{"formula": "amorphous SiO2 surface with an OH density of 4.1 nm⁻²", "case": "tetrakis(dimethylamido)hafnium adsorbed on a full inhibitor layer of 2,2,6,6-tetramethyl-3,5-heptanedione (enol) (bound by Hthd + OH* → C11H19O2* + H2O; 1.4 per nm²), 1.45 nm² slab cell, gas phase at 10 Pa", "xc": "transition-state theory on r²SCAN+rVV10", "remark": "not checked against measurements; one patch of a glass that a learned potential made; the reference layer relaxed to a lower form; the slab has a lower form; with estimated vibrations", "log10(equilibrium coverage) of the molecularly adsorbed species at 250 °C, as a fraction of sites and with reactions neglected": -7.5}